Simulation summary

trigonal MoWAl10 intermetallic in No. 149 by GGA-PBEsol => energy of formation -0.2 eV per atom
cubic VNi5 intermetallic in No. 216 by RPA@r2SCAN => energy of formation 0.0 eV per atom
monoclinic yttrium scandium gallium nitride (YSc2GaN4) in No. 8 by DFT-LDA (remark: doubtful: it includes the strain energy of another functional's geometry) => energy of formation -1.7 eV per atom
orthorhombic palladium platinum boride (PdPtB) in No. 43 by r²SCAN => energy of formation -0.3 eV per atom
ZrRhGa in Pnma by SevenNet-l3i5 (machine-learned potential) => energy of formation -0.8 eV per atom
monoclinic AlHO5Se in No. 15 by HSE => energy of formation -1.5 eV per atom
orthorhombic CdCu2Se3SnTe in No. 39 by GGA-PBEsol => energy of formation -0.3 eV per atom
tetragonal lanthanum rhodium platinum silicide (LaRhPtSi2) in No. 129 by GGA-PBEsol => energy of formation -1.2 eV per atom